Task: estimate the r²SCAN+rVV10 shifted to the HSE06 gap result for orthorhombic AuS₂SeSnY in No. 63.
Answer: refractive index along the a axis at 589 nm 4.58, refractive index n along [010] at λ = 589 nm 4.80 and c-axis refractive index at 589 nm 4.00

Q: What does r²SCAN+rVV10 give for V2Te in P4/nmm?
A: The number of electrons in occupied 3d states per V atom is 4.0, the band center ε_3d − EF of occupied V states is -1.67 eV, the number of electrons in occupied 5s states per Te atom is 1.8, the band center ε_5s − EF of occupied Te states is -12.13 eV, the number of electrons in occupied 5p states per Te atom is 4.2 and the band center ε_5p − EF of occupied Te states is -4.13 eV.

Q: What does r²SCAN give for Ca2Co2Ir3B4 in Fmmm?
A: The stiffness matrix element C44 is 94.2 GPa, the stiffness matrix element C55 is 112 GPa and the stiffness matrix element C66 is 98.4 GPa.

Task: estimate the r²SCAN+rVV10 result for trigonal Cl₂GeLaY in No. 156.
Answer: E(VB) − E(VB−1) 0.00 eV

Q: What does r²SCAN give for CsMgPdF6 in Imma?
A: The c-axis electron effective mass is 3.1 m₀ and the electron effective mass along a is 7.8 m₀.

Q: What does r²SCAN give for Lu3Pd2Ga9 in Immm?
A: The DOS at the Fermi level is 0.16 per eV per atom.

In the lab, InS (Pnnm) shows an electron mass of 0.4 m_e (orthorhombic).
Task: estimate the r²SCAN result for InS in Pnnm.
Answer: average electron effective mass 0.39 m₀

Q: What does r²SCAN give for NiRh5Zn4 in P4/mmm?
A: The spectral extent of optical hyperbolicity is 0.00 eV and the mean interband ε″ (800–2500 nm) is 33.